| Formula | Symmetry | Case | Functional | Remark | Result |
|---|---|---|---|---|---|
| HfSi2 | Cmcm | C49, cell axes c < a < b, [010] tensile loading with transverse stresses relaxed to zero | DFT-r2SCAN | - | true tensile stress at 1% strain 1.57 GPa; true tensile stress at 2.5% strain 3.82 GPa; true tensile stress at 5% strain 7.30 GPa; true tensile stress at 7.5% strain 10.3 GPa; true tensile stress at 10% strain 12.9 GPa; true tensile stress at 12.5% strain 15.3 GPa |
| (110) CuCl | - | reaction Cu(NMe3)2* + Cl* → Cu vacancy + CuCl(NMe3)2(g) at a top Cu atom (originally bonded to 3 Cl), 1.60 nm² supercell | RPBE//r2SCAN+rVV10 | not checked against measurements; the whole slab distorted, so it may not be the real surface | energy to desorb the etch product 0.15 eV |
| a-InGaZnO4 | - | O vacancy holding one H (charge 0; as H on metal; the missing O was bonded to 1 Ga and 2 Zn; nearest metals Zn at 1.8 Å, Ga at 1.9 Å, Zn at 2.0 Å, Zn at 2.7 Å and Zn at 3.3 Å) | LAK on r2SCAN geometries | not checked against measurements; a learned potential made the glass; it may ionize in a larger cell; this form is never the stable one in HSE06 | overall ESR hyperfine broadening from In, Ga and H nuclei (standard deviation σ) 103.3 mT; standard deviation σ of the entire In, Ga and H hyperfine pattern in ESR after removing the nucleus with the largest contribution 7.1 mT; spin-density participation ratio normalised to a cell of about 170 atoms 0.034 |
| Zn/Ta-substituted BaZrO3 in the perovskite structure (1 Zr-site Zn and 2 Zr-site Ta per 8 f.u.) | - | lowest-energy arrangement found, stress-free relaxation, SG P4/m, pseudocubic axes chosen so a ≤ b ≤ c, single domain at 0 K with strain fixed | DFT-PBEsol | the same calculation in r2SCAN+rVV10 missed its lab check | average static dielectric constant 63.6; static dielectric constant along a 55.5; static ε_r along b 67.6; static k value in the c direction 67.6 |
| ZnO | - | lithium-on-zinc substitution adjacent to an indium-on-zinc substitution (Li_Zn–In_Zn), charge 0, atom: In with 4 O at 2.02 to 2.10 Å, part of the defect | HSE06 ΔSCF on r2SCAN geometries | such values missed their lab check, which had only other elements | ΔE_B(In 3d) relative to In_Zn (q = +1) -0.54 eV |
| monoclinic ZrO2 | - | sulfur-on-oxygen substitution (S_O), charge -1, spin 1/2, on the O site with 3 Zr at a mean 2.09 Å, about C1 symmetry, nucleus: O with 4 Zr at 2.14 to 2.23 Å, 2.17 Å from the atom with the most spin | r2SCAN on HSE06 geometries | in a test radical the isotropic part was over 25% off the all-electron value | Fermi contact hyperfine coupling a_iso of ¹⁷O -0.52 MHz; anisotropic ¹⁷O hyperfine coupling constant b (A∥ = a + 2b) -2.35 MHz |
| chd (1,3-cyclohexadiene) adsorbed on Rh(100) | - | 1.82 nm² cell, chd: 1,3-cyclohexadiene | optB88-vdW//rev-vdW-DF2 | not checked against measurements; a forced packing, past saturation | average adsorption energy per adsorbate at a coverage of 3.3 nm⁻² (negative if bound) -1.59 eV |
| adsorbed Al(CH3)2Cl splitting into adsorbed Al(CH3)Cl and adsorbed CH3 on the Al-terminated (110) facet of Al3Ti, precovered with 3.6 N(CH3)2 nm⁻² | - | supercell area of 1.4 nm² | optB88-vdW//rev-vdW-DF2 | the same calculation in rev-vdW-DF2 missed its lab check on clean surfaces' barriers; an adsorbed state may be short-lived; the layer rearranges into a higher form than its reference, and a lower one may exist; no saddle, as the path falls straight to the products | maximum energy along the proposed reaction path, relative to the adsorbed reactant 0.29 eV |
| amorphous 2:3:1 indium-gallium-zinc oxide | - | O atom (bonded to 2 In, 1 Ga and 1 Zn; 3.62 Å from the defect) at interstitial H (charge -1; as a hydroxyl; nearest metals Ga at 2.4 Å, Zn at 2.6 Å, In at 2.8 Å, Ga at 3.0 Å and Ga at 3.1 Å) | DFT-r2SCAN | not checked against measurements; a learned potential made the glass; metals trap two of the electrons, and in HSE06 such forms are almost never as stable as charge +1; includes a lasting rearrangement of the glass; without the cell's charged background, about 0.2 eV higher per unit of positive charge; with the core hole its sign may differ | initial-state O 1s core-level binding energy shift relative to the O average in the defect-free film 0.30 eV; change in the atom's initial-state O 1s binding energy on introducing the defect -0.04 eV |
| V2AlC | P6_3/mmc | interstitial rhenium (Re_i) diffusion | DFT-r2SCAN | - | local magnetic moment on Re in the transition state 0 Bohr magnetons; transition-state relaxation volume 19.6 Å³; d_min(Re-Al) at the TS 2.30 Å; d_min(Re-V) at the TS 2.44 Å |
| single P atom interacting with a perfect free-standing monolayer of 1H-WSe2 | - | in its as-landed position | HSE06-D3(BJ) on r2SCAN+rVV10 geometries | - | total magnetization 1 Bohr magnetons; computed Γ–Γ electronic gap with 81 membrane atoms per supercell 1.19 eV |
| a shorted capacitor of polar (Pca21) Hf0.5Zr0.5O2 (001) between Au(111) electrodes | - | 8 cation planes thick, ordered alloy, fcc Au strained to fit the film, abrupt single-domain model, polarization counted from cubic fluorite, polarized from bottom to top, with one O moved from the film's outermost layer into the electrode at the bottom interface, one per 79 Å², neutral cell | PBEsol with a finer k-mesh on r2SCAN+rVV10 geometries | the same calculation in r2SCAN+rVV10 missed its lab check; an electrode reconstructed; includes a change in the film far from the defect | reaction energy for oxygen transfer from the film into the electrode 3.06 eV |
| otherwise H-terminated Si(111) | - | band of the umbrella of GeH3 bonded to Si (2 modes per cell) at the reacting site after the step Ge2H6(g) → GeH3* + GeH3* (at two neighbouring top atoms (bare Si and bare Si)), 1.2 nm² surface cell | r2SCAN+rVV10 | the product may have lower forms | ν̃_harm of the band's lowest-wavenumber component 761 1/cm; harmonic wave number of the uppermost mode in the band 782 1/cm |
| MoP | P-6m2 | free-standing 1.13 nm thick (11-20) film, 7 atomic layers thick, top surface covered by an ordered chlorine overlayer at 5.6 atoms nm⁻² | PBEsol on rescaled r2SCAN geometries | this method missed its lab check on elements' work functions | average work function of the top and bottom surfaces 4.76 eV |
| amorphous 1:4:1 indium-gallium-zinc oxide | - | O vacancy holding one H (charge 0; as H on metal; the missing O was bonded to 3 Ga and 1 Zn; nearest metals Ga at 1.7 Å, Ga at 1.9 Å, Ga at 2.5 Å, Zn at 2.7 Å and Ga at 3.6 Å) | LAK on r2SCAN geometries | not checked against measurements; a learned potential made the glass; it may ionize in a larger cell; this form is never the stable one in HSE06 | overall ESR hyperfine broadening from In, Ga and H nuclei (standard deviation σ) 676.5 mT; standard deviation σ of the entire In, Ga and H hyperfine pattern in ESR after removing the nucleus with the largest contribution 23.6 mT; spin-density participation ratio normalised to a cell of about 170 atoms 0.032 |
| an extra Cl atom in amorphous W4N | - | in one cell, at the highest saddle of the easiest endless path, with nearby atoms W 2.25, W 2.28, W 2.40, W 2.47 Å away, without zero-point energy | RPBE on rescaled r2SCAN geometries | not checked against measurements; for H in metallic glasses such barriers are mostly above the measured ones; a learned potential made the glass | activation energy of permeability (per atom, from Cl2 gas) 4.61 eV |
| Nb | Im-3m | V on Nb's site at the 1/2⟨111⟩ edge dislocation, Burgers vector 1/2⟨111⟩, line along ⟨112⟩, glide plane (110), one defect per 8.0 Å of line | r2SCAN on PBEsol geometries | this method missed its lab check in other metals; relaxed with another moment than this method's | dislocation binding energy E_b (E_b > 0 means attraction) 0.39 eV |
| regular Si-Si bond with added H and OH near the interface of SiO2 on Si(001) (model 3) | - | 1.6 angstroms inside the silicon from interface 1 | DFT-HSE06 | one site in one model; its depth differs with its charge | total spin magnetization in charge state 0 0.00 Bohr magnetons |
| 1T-HfS2 | P-3m1 | Ca on Hf's site | r2SCAN+rVV10 | this charge state isn't settled | shortest Ca–S separation, defect charge -1 2.65 Å; Ca off-site displacement, q = -1 0.05 Å |
| amorphous In-Ga-Zn oxide (In:Ga:Zn = 1:2:1) | - | O atom (bonded to 1 In, 1 Ga and 2 Zn; 2.54 Å from the defect) at an O vacancy holding one H (charge -1; as H on metal; the missing O was bonded to 1 In, 1 Ga and 1 Zn; nearest metals Ga at 1.8 Å, Zn at 2.1 Å, In at 2.6 Å, Zn at 3.0 Å and Ga at 3.2 Å) | LAK on r2SCAN geometries | such values missed their lab check; a learned potential made the glass; it may ionize in a larger cell; metals trap two of the electrons, and in HSE06 such forms are almost never as stable as charge +1; the sign means little, as η is near 1 | C_Q (e²qQ/h) of ¹⁷O -3.27 MHz |
| clean (110) face of GaSb | - | reaction Sb2(g) → Sb2* (adsorption of a growth species), 1.58 nm² supercell | rev-vdW-DF2//r2SCAN+rVV10 | not checked against measurements | adsorption energy E_ads (negative if bound) -1.82 eV |
| SiHCl2* on Co/Si-terminated CoSi(100) precovered with 3.4 CH2CHCH2/nm² | - | supercell area of 1.17 nm² | rev-vdW-DF2 | this method missed its lab check on clean surfaces; the layer rearranges into a higher form than its reference, and a lower one may exist | reaction energy to form it from the gases HCl, SiH4 and H2 -2.54 eV; adsorption energy relative to that on the clean surface (positive = destabilized) 0.57 eV |
| gas-phase ligand exchange SiH(N(CH3)2)3 + Zn(C2H5)2 → SiH(CH2CH3)(N(CH3)2)2 + Zn(N(CH3)2)(C2H5) | - | - | r2SCAN-D4//ωB97X-D3(BJ) | not checked against measurements | enthalpy of the singlet transition state relative to the separated reactants at 298 K 80.5 kJ mol⁻¹ |
| bare Au(111) surface | - | ordered monolayer of the amine C18H39N (R-NH2 → RNH2*, R = octadecyl), 1-molecule cell, 4.58 molecules/nm² | BEEF-vdW on rev-vdW-DF2 geometries | not checked against measurements; without the herringbone reconstruction | grafting energy per molecule from the vapour onto the ungrafted surface (favourable when negative) -1.17 eV; work function of the surface without the monolayer 5.33 eV |
| clean W(100) surface | - | one impact of a neutral 25 eV He atom, normal incidence, impact line 0.93 Å from a top W atom and 1.44 Å from another W atom 1.5 Å below the top, slab at 0 K, at peak force on the projectile | PBEsol on r2SCAN geometries | not checked against measurements; one trajectory, not a mean | E_pot relative to the resting slab plus the isolated projectile 21.34 eV |
| aqueous acid attack by H3O⁺ on cluster-modeled SiO2 (Si(OSiH3)F2-OSiH3) with hydrolytic Si-O bond rupture | - | extra explicit waters: 4, etchant: 1 M, mechanism: associative | ωB97M-V/SMD//B3LYP-D4 | this method missed its lab check; probably too high, as the hydronium must stay beside the bond | free energy of activation ΔG_act (25 °C, max. rise from reactants or any prior minimum) 65.1 kJ mol⁻¹; log10 of the Eyring rate constant per bond (s⁻¹) at 25 °C and 1 M etchant 1.4; log_10 of the per-bond second-order Eyring rate constant (M⁻¹ s⁻¹) at 25 °C in the dilute limit 1.4 |
| Ca-doped polar orthorhombic Hf0.5Zr0.5O2 (Pca2₁) with Ca on 6.25% of cation sites and charge-compensating vacancies on 3.12% of O sites | - | +2% biaxial strain relative to the polar phase's (001) plane, lowest-energy orientation for this phase, one Hf15Zr15Ca2O62 SQS cell | r2SCAN+rVV10 | - | effective coordination number (ECN) of Ca 5.9; average bond distance of Ca to its bonded neighbors 2.323 Å; effective coordination number (ECN) of Hf 6.5; average bond distance of Hf to its bonded neighbors 2.132 Å; effective coordination number (ECN) of Zr 6.4; average bond distance of Zr to its bonded neighbors 2.144 Å |
| free-standing (100) slab of tetragonal (P42/nmc) Hf0.5Zr0.5O2 with 8 cation layers | - | hkl relative to a 3.6 Å × 3.6 Å × 5.2 Å cell, alternating Hf and Zr cation planes, each surface covered with 5 H2O per 37 Å² cell | one-shot HSE06 on r2SCAN+rVV10 orbitals and geometries | not checked against measurements; it may have no barrier to the lower form; some molecules are loosely bound and turn easily; sensitive to the arrangement of H; only metastable; the k-mesh can miss a band edge | electron affinity from the bulk CBM, averaged over both surfaces 0.70 eV |
| the reaction Cu(hfac)(cod)(g) + 2 Al(CH3CH(CH2)CH3)3(g) → CuAl2(s) + cod(g) + 3/5 CF2CCHCCF(g) + 11/10 CH3CH(CH3)CH3(g) + 49/10 CH3C(CH2)CH3(g) + 2 CO(g) + 21/5 HF(g) | - | cod: 1,5-cyclooctadiene, hfac: hexafluoroacetylacetonate | ωB97M-V with measured sublimation enthalpies and rev-vdW-DF2's formation energy of the solid | this method missed its lab check | heat of reaction at 298 K (ΔH) 4.88 eV |
| GaAl3P4 | P-43m | zirconium-on-gallium substitution (Zr_Ga), chemically ordered alloy | r2SCAN with HSE06 band edges + a polaron self-interaction correction | such peaks were too low in GaN; this method missed its lab check on levels | emission maximum assuming radiative hole capture by a center of charge 0 1.51 eV |
| polar orthorhombic HfO2 | Pca2_1 | carbon-on-oxygen substitution (C_O), charge state +3, 4-fold coordinated O site, C1 symmetry | PBEsol at r2SCAN's lattice | - | average C–O bond length over 2 bonds to the defect C 1.394 Å |
| the gas-phase abstraction MoHCp(CO)3 + CH3 → MoCp(CO)3 + CH4 | - | - | PW6B95-D3(BJ)//ωB97X-D3(BJ) | the same calculation in ωB97M-V missed its lab check on transition metals' reaction enthalpies | 298 K reaction enthalpy -157.9 kJ mol⁻¹ |